Computed values

Within PBE+D3(BJ), trigonal W2S3Se in P3m1 is found to have an effective mass of electrons of 0.50 m₀.
α-BaSnP2O8 (+0.8% uniaxial strain along [001]) was studied in r2SCAN+D3(BJ)-ATM, where its effective mass of electrons equals 0.63 m₀.
Within DFT (r2SCAN), SrCaHf2O6 in I-42m is found to have an effective mass of electrons of 0.82 m₀.
trigonal SnSi5C6 in P3m1 was studied in DFT (PBE), where its effective mass of electrons equals 0.42 m₀.